Calculations on an ultrathin sheet of W3S5Se (uniaxially strained by +2.25% along a shortest lattice vector, transverse dimensions unchanged) with r2SCAN (remark: doubtful) yield an electron affinity of 3.99 eV.
Calculations on an ultrathin sheet of AsSbS3 with PBE (remark: doubtful) yield an electron affinity of 5.14 eV.
Calculations on an ultrathin sheet of Hg6Si2O7 (uniaxial strain ε_xx = +2.4%, x ∥ shortest lattice vector) with LDA yield an electron affinity of 2.93 eV.
With r2SCAN, we obtain for a sheet of PbO an electron affinity of 1.73 eV.
With HSE06@PBE, we obtain for an ultrathin sheet of platinum ditelluride (isotropic in-plane strain of +4%) an electron affinity of 4.13 eV.
With PBE, we obtain for an ultrathin sheet of WTeSe an electron affinity of 3.50 eV.
Calculations on a sheet of CdI2 (+2% biaxial strain in its plane) with r2SCAN yield an electron affinity of 3.84 eV.
With rVV10, we obtain for an ultrathin sheet of cobalt(II) chloride an electron affinity of 6.11 eV.
With PBEsol, we obtain for an ultrathin sheet of Sb2SeTe2 (uniaxial strain ε_xx = +0.5%, x ∥ shortest lattice vector) (remark: doubtful) an electron affinity of 4.70 eV.
Calculations on an ultrathin sheet of molybdenum diselenide with PBEsol yield an electron affinity of 3.78 eV.
Calculations on an ultrathin sheet of germanium selenide with AM05 yield an electron affinity of 3.35 eV.
With rVV10, we obtain for an ultrathin sheet of GeSb2Se2Te2 (uniaxially strained by +1.5% along a shortest lattice vector, transverse dimensions unchanged) (remark: doubtful) an electron affinity of 5.74 eV.
With r2SCAN, we obtain for a sheet of Ga2SeS (-1% biaxial strain in its plane) (remark: doubtful) an electron affinity of 3.57 eV.
Calculations on a sheet of InTe with r2SCAN yield an electron affinity of 3.75 eV.
Calculations on an ultrathin sheet of ordered Hf0.5Zr0.5Se2 (isotropic in-plane strain of +1.6%) with PBE yield an electron affinity of 5.03 eV.
Calculations on an ultrathin sheet of lead(II) sulfide (constrained to the SnS lattice) with PBE yield an electron affinity of 2.97 eV.